First-principles data

r2SCAN gives B_Ga^0 (site 1 of 4) in Ga4BAs3Sb2 (R3m) (40-atom cell, chemical potentials of the pure elements) a formation energy E_f of 1.96 eV.

TPSS predicts that Cu_i^0 in scandium indium nitride (ScInN2) (P1) (24-atom cell, chemical potentials of the pure elements) (remark: doubtful: it includes the strain energy of another functional's geometry) has a formation energy E_f of 3.04 eV.